First-principles data

We ran LDA on an Os-for-Fe substitution in Nb₂V₃Fe (space group R-3m) (1-in-4 replacement) (remark: doubtful: it includes the strain energy of another functional's geometry) and found that its ΔE_sub is -0.38 eV. When neutral O in an interstitial position in LaCu₂Zn₁₀ (space group P-1) (26-atom supercell) is calculated with HSE06, the D(E) averaged from about 0.4 eV below to about 0.4 eV above EF is 0.263 states/eV per atom. When CsRbLi₂Br₄ (space group Amm2) is calculated with vdW-DF3-opt2, the theoretical largest Eg near the Fermi energy is 4.200 eV and the theoretical energy separation between the highest filled and lowest empty states is 4.200 eV. When an O-for-F substitution (2-fold site) in LiTl₄F₅ (space group I4/m) (1-in-15 replacement) is calculated with HSE03 (remark: doubtful), the total spin magnetic moment of the cell is 1 μ_B and the largest atomic spin magnetic moment is 0.459 μ_B. We ran PBEsol+D3(BJ) on the (11-20) surface plane of SrCaNI (space group R-3m) (film thickness 3.9 Å) and found that its conduction band minimum below the vacuum level is 1.00 eV. When a Sb-for-Nb substitution in Nb₄O₅ (space group P4₂/nmc) (1-in-16 replacement) is calculated with r²SCAN, the ΔE_sub is 4.29 eV. When Ag₄AuSnBiSb (space group I2₁2₁2₁) is calculated with r²SCAN, the E_form is 0.12 eV/atom. We ran r²SCAN on the (100) surface plane of NbMoO₄ (space group I-4m2) (film thickness 6.0 Å) and found that its vacuum work function is 4.01 eV. When the (10-11) surface plane of YScO₃ (space group R-3) (film thickness 13.6 Å) is calculated with HSE06, the conduction band minimum below the vacuum level is 1.22 eV. When Nb₅Au (space group Cmmm) is calculated with SevenNet-l3i5 (machine-learned potential), the E_form is 0.00 eV/atom. When Pt₄SeS₃O₁₆ (space group Imm2) is calculated with r²SCAN, the average volume per atom is 11.7 Å³ per atom. When a Ga-for-Zn substitution in FeZnO₃ (space group R-3) (1-in-8 replacement) is calculated with r²SCAN, the lattice parameter a is 5.017 Å, the cell length c is 13.68 Å, the ⟨dNN⟩ (dopant site, 3-fold coordination) is 1.934 Å and the ΔV_atom/V_atom is -0.030 %. When TiMnFePt (space group F-43m) is calculated with PBEsol+DMFT, the largest persistent d-electron local moment in the paramagnet is 3.601 μ_B and the maximum short-time (τ = 0) d-shell moment is 3.745 μ_B. When an atomically thin sheet of 16H polytype of CdI₂ (space group P6₃mc) (3-layer-thick film) is calculated with r2SCAN+rVV10, the IP is 6.67 eV. We ran rev-vdW-DF2 on the (100) surface plane of Pd₅Au₇ (space group C2/m) (film thickness 6.4 Å) (remark: doubtful: it includes the strain energy of another functional's geometry) and found that its surface energy per unit area is 1.56 J/m^2. We ran r2SCAN+rVV10 on the (100) surface plane of CaRhNiSi₂ (space group I-4m2) (film thickness 7.9 Å) and found that its surface energy per unit area is 1.79 J/m^2. We ran r²SCAN on Cu substituting for Mg in MgGd3O (space group R-3m) (1 in 6) and found that its ΔE_sub is 0.66 eV. When Hf5TaFe4 (space group P4/mmm) is calculated with optB88-vdW, the D(E) averaged from about 0.2 eV below to about 0.2 eV above EF is 0.579 states/eV per atom. When the (010) surface plane of Ti₂In (space group Cmcm) (film thickness 14.4 Å) is calculated with r2SCAN+SOC, the theoretical VBM–CBM gap is 0.00 eV. When Sr₂IrPtGa₄ (space group Pm) is calculated with rVV10, the D(E) averaged from about 0.4 eV below to about 0.4 eV above EF is 0.480 states/eV per atom. We ran sX-LDA on CuGaSiO₄ (space group I2₁2₁2₁) and found that its theoretical largest Eg near the Fermi energy is 2.780 eV and its theoretical energy separation between the highest filled and lowest empty states is 2.780 eV. When the (100) surface plane of SrIn₂Bi (space group Pmmn) (film thickness 9.7 Å) is calculated with GGA-PBEsol, the surface energy per unit area is 0.48 J/m^2. We ran HSE06 on the (001) surface plane of CoSeS (space group P2₁3) (film thickness 5.6 Å) and found that its net magnetization is 0.33 μB per atom. When the (110) surface plane of Ir₄Ni₅ (space group I4/mmm) (film thickness 5.5 Å) is calculated with r2SCAN+rVV10, the surface energy per unit area is 3.15 J/m^2.